First-principles data

crystal  symmetry  case  functional  RPBE equilibrium volume [A^3/atom]  ΔEf (RPBE) [eV per atom]
Hf3Ta2Ge3C  P63/mcm  compare: elements  RPBE  16.62  -0.677